DFT results

compound, space group, theory, atomic volume [Å³/atom]
ordered Na₀.₅Li₀.₅CO₂, P1, HSE06 hybrid DFT, 12
Li4CuAlSe4, Pmmn, r²SCAN+rVV10, 20